{"formula": "cubic diamond (C)", "case": "Ni_C, net spin moment: 3 μB for charge -1, 2 μB for charge -2", "xc": "HISS", "remark": "such barriers missed their lab check, and real ones can be far lower", "Marcus capture barrier (electron capture at charge -1) [eV]": 0.78}
{"formula": "4H-SiC", "sg": "P63mc", "case": "Ni_Si, h configuration on the Si sublattice, M(q = +1) = 1 μ_B, M(q = 0) = 2 μ_B", "xc": "r²SCAN", "remark": "the carrier changes its orbital on the way; such barriers missed their lab check, and real ones can be far lower", "Marcus capture barrier (hole capture at charge 0) [eV]": 0.01}
{"formula": "quartz (SiO2)", "sg": "P3221", "case": "nearest-neighbor As_Si–H_i pair, net spin moment: 0 μB for charge +2, 1 μB for charge +1", "xc": "DD-r2SCAN", "remark": "it has rearranged away from the named sites; one charge is never the lowest (negative U); the pair isn't bound at some charges; one vibration describes it poorly; such barriers missed their lab check, and real ones can be far lower", "Marcus capture barrier (electron capture at charge +2) [eV]": 0.30, "classical capture barrier from the configuration-coordinate curves (hole capture at charge +1) [eV]": 0.35, "Marcus capture barrier (hole capture at charge +1) [eV]": 0.06}
{"formula": "beta-Ga2O3", "sg": "C2/m", "case": "N_i, net spin moment: 1 μB for charge +2, 2 μB for charge +1, metastable defect configuration for charge +2", "xc": "r²SCAN", "remark": "the host also self-traps holes; from an extrapolated curve; such barriers missed their lab check, and real ones can be far lower", "Marcus capture barrier (hole capture at charge +1) [eV]": 0.10}